Computed values

We ran r2SCAN+rVV10 on the band of the antisymmetric C-H stretch of CH3 bonded to Si (6 modes per cell) at the reacting site before the step O-H* + HfCl4 → O-HfCl3* + HCl on (101) face of α-cristobalite SiO₂ bearing 2.4 –OSi(CH3)3 and 2.4 –OH groups per square nanometer (lateral cell size 1.6 nm²) (remark: one of several forms of this termination) and found that its mean internuclear distance r of the bonds taking part in the stretch is 1.093 Å and its Cartesian force constant of the bonded pair projected onto the bond axis is 30.2 eV/Å².